Calculated properties

Within HSE06 on r²SCAN geometries, an O atom (bonded to 2 Ga and 2 Zn; 3.21 Å from the defect) at an O vacancy holding one H (charge +1; as H on metal; the missing O was bonded to 2 In and 2 Zn; nearest metals Zn at 1.8 Å, Zn at 1.8 Å, In at 2.6 Å, In at 2.7 Å and Ga at 2.8 Å) in amorphous InGaZnO4 (cooled at 270 K/ps) (remark: such values missed their lab check; a learned potential made the glass) is found to have a ¹⁷O quadrupole coupling constant (C_Q) of -2.37 MHz.

Within r²SCAN+rVV10, the monoclinic (P21/c) phase of ZrO2 doped with Ge at 6.25% of cation sites in a planar arrangement filling adjacent cation layers in sequence, perpendicular to the polar phase's c axis (Zr30Ge2O64 cell at its equilibrium lattice parameters) is found to have a unit-cell angle β of 98.8 ° and a cell volume divided by the number of cation sites of 34.90 Å3.

Within ωB97X-D3(BJ), gaseous CuCl(N2) (name: chloro(dinitrogen)copper) is found to have a Cu-Cl internuclear distance of 2.079 Å, a distance from the copper centre to a ligand nitrogen atom of 1.868 Å and a θ_Cl-Cu-N of 180 °.

An O atom (bonded to 1 In, 1 Ga and 1 Zn; 3.59 Å from the defect) at an O vacancy holding two H (charge +2; as one H on metal and a hydroxyl; the missing O was bonded to 4 In; nearest metals In at 2.0 Å, In at 2.3 Å, In at 2.4 Å, In at 2.7 Å and In at 3.6 Å) in a-InGaZnO (In:Ga:Zn = 2:1:1) was studied in r2SCAN meta-GGA (remark: not checked against measurements; a learned potential made the glass; without the cell's charged background, about 0.2 eV higher per unit of positive charge; with the core hole its sign may differ), where its ΔE_B(O 1s, initial state) with respect to the pristine-film O average equals -0.32 eV and its ΔE_B(O 1s, initial state) with respect to the same site in the defect-free cell equals 0.25 eV.

Within LAK with a full core hole on r²SCAN geometries, an O atom (neighbours Ga at 1.92 Å (which has 4 O), In at 2.17 Å (5 O), In at 2.22 Å (6 O), In at 2.47 Å (6 O)) in a-InGaZnO (In:Ga:Zn = 1:3:2) (melt-quench model no. 1, without defects, 1 eV smearing, energy calibration from the experimental ZnO peak position) (remark: not checked against measurements; a learned potential made the glass) is found to have an O K-edge absorption cross section at the 1st of 4 peaks of 1.21 Mb, an absolute height of the 2nd of 4 peaks in the oxygen K-edge absorption spectrum of 0.67 Mb, a σ_abs at the 3rd of 4 O K-edge peaks of 0.61 Mb and an O K-edge XAS peak cross-section (peak 4 of 4) of 0.45 Mb.

Within r²SCAN+rVV10, pseudomorphic Pd on Al(111) (3 monolayers) is found to have an electron work function of 5.24 eV, a nearest-neighbor distance from the first layer to substrate Al of 2.51 Å, an abs(m_s) per atom in the topmost layer, Hirshfeld partitioning of 0.37 μ_B and an E_d − E_F of the surface layer of -1.72 eV.

gaseous NbO2 (name: niobium dioxide) was studied in B2GP-PLYP-D3(BJ)//ωB97X-D3(BJ) (remark: this method's mean absolute error is over its lab check's limit), where its adiabatic ionization potential equals 7.74 eV.

the gas-phase dissociative ionization e⁻ + GaH(NEtMe) → GaH⁺ + NEtMe + 2 e⁻ was studied in B2GP-PLYP-D3(BJ)//ωB97X-D3(BJ) (remark: not checked against measurements), where its thermodynamic threshold (T = 0 K) equals 10.07 eV.